Simulation summary

transition-state theory on rev-vdW-DF2//r2SCAN+rVV10 (no better than guessing on published processes) gives the initial uptake of HfCl4 after the inhibitor (dimethylamino)trimethylsilane (100 Pa; a full layer wherever it stays) on bare Cu(111) surface relative to amorphous InGaZnO₄ with 6.9 OH nm⁻² (P_prec = 10 Pa) (remark: this method missed its lab check on sticking probabilities; first steps on ideal surfaces, not a film's selectivity; one patch of a glass that a learned potential made; the limits are for a further step that takes 1 s or no time; the slab has a lower form; this approach missed its lab check on selectivity) a lower limit of log10 of the uptake rate on Cu(111) over that on InGaZnO4 (150 °C) of 12.8, a lower limit of log10 of the uptake rate on Cu(111) over that on InGaZnO4 (250 °C) of 8.4, a lower limit of log10 of the uptake rate on Cu(111) over that on InGaZnO4 (350 °C) of 5.5, a upper limit of log10 of the uptake rate on Cu(111) over that on InGaZnO4 (150 °C) of 26.4, a upper limit of log10 of the uptake rate on Cu(111) over that on InGaZnO4 (250 °C) of 22.5 and a upper limit of log10 of the uptake rate on Cu(111) over that on InGaZnO4 (350 °C) of 19.7.